First-principles data

Ta5Sn2C3 in R-3m / DFT-r2SCAN / calculated density 13.32 g/cm³ / mean distance to the closest neighbouring atom 2.351 angstrom / a 3.193 angstrom / c 49.93 angstrom / mean Sn-site bond distance (CN = 12) 3.085 angstrom
La$_4$AsS$_3$ in #166 / DFT-r2SCAN / calculated density 5.691 g/cm³ / mean distance to the closest neighbouring atom 2.973 angstrom / a 4.224 angstrom / c 41.17 angstrom / mean S-site bond distance (CN = 6) 2.971 angstrom